Simulation summary

According to MACE-MPA-0 (machine-learned potential), monoclinic Zn2Pb2STe3 (C2/m, no. 12) has a minimum optical phonon frequency ω_min at the Γ point (imaginary modes negative) of -63.26 1/cm.
According to SOGGA11-X, cubic carbon diselenide (Pa-3, no. 205) (at 2 GPa) has a computed energy gap of 4.62 eV.
At the PBEsol level, Pb2ZrTiO6 (Pmm2) (+1.5% biaxial strain in the (001) plane, other dimensions held) (remark: doubtful) shows an electron band mass of 1.08 m₀.
At the r2SCAN level, orthorhombic Sn4S3Te (Amm2, no. 38) (biaxial ε∥ = +1.6%, (100) plane) shows a unit cell dimension a of 4.119 Å, a lattice constant b of 12.16 Å, a c of 8.889 Å, a ρ_calc of 5.208 g/cm³, a nearest-neighbor distance averaged over all atoms of 2.780 Å and a shortest bond length from S to its first coordination sphere of 2.707 Å.